Simulation summary

compound & space group & case & theory & result \\
\hline
Ba2Y2Zn8O13 & Cm & - & r²SCAN & density 5.52 g/cm³; energy above competing phases 45 meV/atom; cohesive energy 4.66 eV/atom \\
tetragonal Au3 In4 K1 & P4/mmm & - & r²SCAN & shear modulus 14 GPa; Young's modulus 39 GPa \\
triclinic Al7 Ni1 O32 Ru8 & P-1 & - & r²SCAN & net moment 0.00 μB per atom \\
ZrGe2 & Cmcm & (001) surface & r2SCAN+rVV10 & work function 4.30 eV \\
rhombohedral ordered KBr₀.₂Cl₀.₈ & R-3m & - & r²SCAN & net moment 0.00 μB per atom \\
monoclinic Nb1 Se4 Zr1 & P2/m & - & rev-vdW-DF2 & calculated band gap 0.00 eV \\
orthorhombic ZnGeN₂ & Pna2₁ & - & PBEsol & shear modulus 98 GPa; Young's modulus 249 GPa \\
MoAg40Au15 & P1 & - & r²SCAN & volume 17.4 Å³ per atom \\
ZnGaON & Pmc21 & - & HSE06 & energy of formation -0.98 eV per atom \\
MgHf2N3 & P-3m1 & - & r²SCAN & volume 11.3 Å³ per atom \\
rhombohedral Nb3 O24 P6 W1 & R3 & - & r2SCAN+rVV10 & volume 14.2 Å³ per atom \\
triclinic Mn1 O32 Zr15 & P1 & - & HSE06, on the structure from r2SCAN & electronic permittivity 4.97 \\